1. intermediate in the aqueous cleavage of the Si-N bond of Si(OH)3-NH2 (a cluster model of silicon nitride) by water, 3 further explicit waters, in pure water, associative path; at this point: adduct: B3LYP-D4/C-PCM length of the Si–N bond to the leaving group 1.977 angstrom
2. second transition state in the aqueous cleavage of the Si-N bond of Si(NHSiH3)3-NH2 (a cluster model of silicon nitride) by water, 3 further explicit waters, in pure water, associative path; at this point: Si-N breaks: B3LYP-D4/C-PCM length of the Si–N bond to the leaving group 2.507 angstrom, unsigned wavenumber of the imaginary mode 106 1/cm
3. transition state of the gas-phase reaction Si(CH3)2(N(CH3)2)2 + Si(NH2)4 → Si(CH3)2(N(CH3)2)(NHSi(NH2)3) + HN(CH3)2, singlet path; second reactant: a molecular model of an amino group; surface modeled: silicon nitride: ωB97X-D3(BJ) d(Si–N) of the breaking bond 1.91 angstrom, Mayer bond order for the Si-N bond being cleaved 0.72, d(H–N) of the breaking bond 1.57 angstrom, Mayer bond order for the H-N bond being cleaved 0.25, r_Si–N (forming bond) 2.38 angstrom, Mayer bond order of the forming Si-N bond 0.39
4. first transition state in the aqueous cleavage of the Si-N bond of Si(NHSiH3)(NH2)2-NH2 (a cluster model of silicon nitride) by water, 3 further explicit waters, in pure water, associative path; at this point: Si-O forms: B3LYP-D4/C-PCM length of the Si–N bond to the leaving group 1.700 angstrom, unsigned wavenumber of the imaginary mode 122 1/cm, length of the partially formed Si-O bond 2.561 angstrom, forming bond–leaving group bond angle 79 deg
5. first intermediate in the aqueous cleavage of the Si-N bond of SiH-NH at a corner of the cage Si4(NH)6, whose other corners bear H (a cluster model of silicon nitride) by acid hydrolysis with H3O⁺, 3 further explicit waters, etchant at 1 mol/L, associative path; at this point: adduct: B3LYP-D4/C-PCM length of the Si–N bond to the leaving group 1.759 angstrom, length of the new Si-O bond 1.920 angstrom, angle subtended at the central atom by the added group and the leaving group 92 deg
6. first intermediate in the aqueous cleavage of the Si-N bond of Si(NH2)(OH)2-NH2 (a cluster model of silicon nitride) by water, 3 further explicit waters, in pure water, associative path; at this point: adduct: B3LYP-D4/C-PCM length of the Si–N bond to the leaving group 1.984 angstrom
7. gaseous Si(NC4H8), name: (pyrrolidino)silicon: ωB97X-D3(BJ) Si–N interatomic distance 1.699 angstrom
8. second intermediate in the aqueous cleavage of the Si-N bond of Si(NHSiH3)2F-NHSiH3 (a cluster model of silicon nitride) by F⁻ with NH4⁺, 3 further explicit waters, etchant at 1 mol/L, its parts already together, associative path; at this point: adduct: B3LYP-D4/C-PCM length of the Si–N bond to the leaving group 1.867 angstrom